Formula  Space group  Theory  Onset of direct absorption at 1 per μm [eV]  Computed onset above band gap [eV]  Onset of direct absorption at 10 per μm [eV]  Direct absorption at 589 nm [per μm]  Efficiency of an ideal solar cell 0.5 μm thick by direct absorption [%]
CdSbAsO6  P-31c  r2SCAN shifted to the HSE06 gap  4.09  0.34  5.23  0.00  0.0
SeBrCl3  Cc, #9  r2SCAN+rVV10 shifted to the HSE06 gap  3.37  0.11  3.57  0.00  1.8
ordered Cs0.5K0.375Na0.125Cl  R-3m, #166  r2SCAN+rVV10 shifted to the HSE06 gap  6.24  0.05  6.84  0.00  0.0
Cs3Mg2SnCl9  P-3m1, #164  r2SCAN+rVV10 shifted to the HSE06 gap  4.45  0.45  4.46  0.00  0.0
CsLiCeCl6  P-31c, #163  r2SCAN+rVV10 shifted to the HSE06 gap  3.46  0.17  3.50  0.00  1.6
CsTl2BiBr6  R3  r2SCAN shifted to the HSE06 gap+SOC  2.81  0.04  3.18  0.00  6.6
C18H10F2N2O  P-1, #2  r2SCAN+rVV10 shifted to the HSE06 gap  3.78  0.01  3.80  0.00  0.3
MgMnPa2O8  C2, #5  r2SCAN shifted to the HSE06 gap  3.18  0.09  3.62  0.00  2.9
Ba2BeO3  Cmce, #64  r2SCAN shifted to the HSE06 gap  4.51  0.21  5.12  0.00  0.0
ordered Na2.5Li0.5FeCO7P  Pm, #6  r2SCAN+U shifted to the HSE06 gap  5.27  1.27  6.47  0.00  0.0
Cs3In2F9  P-3m1  r2SCAN shifted to the HSE06 gap  6.38  0.20  7.79  0.00  0.0
Ba3Lu2UO9  P-3m1  r2SCAN shifted to the HSE06 gap  4.43  0.94  4.82  0.00  0.2
MgZrO3  R3c  r2SCAN shifted to the HSE06 gap  6.47  0.01  6.59  0.00  0.0
Cs2Cr2O7  C2/c, #15  r2SCAN shifted to the HSE06 gap  4.39  0.03  4.42  0.00  0.0
PbEuF7  P21, #4  r2SCAN shifted to the HSE06 gap  5.04  0.02  7.46  0.00  0.0
UH4C8O6  P-1, #2  r2SCAN+rVV10 shifted to the HSE06 gap  3.72  0.46  3.87  0.00  1.2
RbPF6  R-3m  r2SCAN shifted to the HSE06 gap  10.92  0.96  11.31  0.00  0.0
B4TeO8  C2/c, #15  r2SCAN shifted to the HSE06 gap  5.69  0.14  5.84  0.00  0.0
Rb3NbF8  P63mc, #186  r2SCAN shifted to the HSE06 gap  5.37  0.36  7.69  0.00  0.0
FeSO3  Pnma, #62  r2SCAN+U shifted to the HSE06 gap  4.22  0.26  5.30  0.00  0.0
rippite (KNbSi2O7)  -  r2SCAN shifted to the HSE06 gap  5.55  0.28  5.70  0.00  0.0
SrCdMn2F8  Cmmm  r2SCAN+U shifted to the HSE06 gap  5.06  0.95  7.66  0.00  0.0
CaB4O6F2  P-1, #2  r2SCAN shifted to the HSE06 gap  8.53  0.81  9.09  0.00  0.0
LiH6I  Immm, #71  r2SCAN+rVV10 shifted to the HSE06 gap  5.88  0.04  6.23  0.00  0.0
KSrVO4  P212121, #19  r2SCAN shifted to the HSE06 gap  5.52  0.01  5.65  0.00  0.0
K4Ti2(PO4)F9  P21/c, #14  r2SCAN shifted to the HSE06 gap  4.99  0.00  5.01  0.00  0.0
C17H8Br2O3  C2/c, #15  r2SCAN+rVV10 shifted to the HSE06 gap  3.05  0.13  3.15  0.00  4.2
K2Mg2TeO6  C2/m, #12  r2SCAN shifted to the HSE06 gap  5.55  0.58  5.84  0.00  0.0
Cs3HF2  P-3m1, #164  r2SCAN+rVV10 shifted to the HSE06 gap  4.72  0.43  4.97  0.00  0.0
RbSi2O4(OH)  Pna21  r2SCAN shifted to the HSE06 gap  7.12  0.40  8.69  0.00  0.0
CsGd(SeO4)2  P-3, #147  r2SCAN shifted to the HSE06 gap  6.46  0.27  7.04  0.00  0.0
Fr2LiCrCl6  P-3m1, #164  r2SCAN+U+rVV10 shifted to the HSE06 gap  4.41  0.15  4.69  0.00  0.0